Computed values

unsupported 8-cation-layer HfO₂ (110) slab cleaved from the monoclinic P21/c phase, HCl coverage of 3 per 38 Å² on each side / r²SCAN+rVV10 (remark: not checked against measurements; sensitive to the arrangement of H; the k-mesh can miss a band edge) / E_vac − E_CBM(bulk) averaged over both faces: 4.26 eV
a free-standing (101) film of 5 cation layers cut from tetragonal (P42/nmc) ZrO2, indexed on a 3.6 × 3.6 × 5.2 Å cell, with 4 × (O replaced by NH) on each face per 45 Å² cell / r²SCAN+rVV10 (remark: not checked against measurements; sensitive to the arrangement of H; the k-mesh can miss a band edge) / EA (bulk band edge, higher-vacuum-level surface): 1.40 eV / electron affinity E_vac − E_C (bulk E_C, lower of the two faces' vacuum levels): 1.34 eV
a free-standing (011) film of 8 cation layers cut from polar orthorhombic (Pca21) Hf0.5Zr0.5O2, polar axis c, Hf and Zr in alternate planes, with 1 HCl taken up on each face per 37 Å² cell / r²SCAN+rVV10 (remark: not checked against measurements; it may have no barrier to the lower form; sensitive to the arrangement of H; only metastable; the k-mesh can miss a band edge) / EA (bulk band edge, positive polar face): 2.72 eV